UCu2Ge2 (space group #139) was studied in LDA, where its magnetic moment equals 0.49 μ_B/atom. In the lab, UCu2Ge2 (I4/mmm) shows a saturation moment per atom of 0.176 μB.
Within GGA-PBEsol, Fe3Co3Ni2 (space group #99) is found to have a magnetic moment of 1.77 μ_B/atom.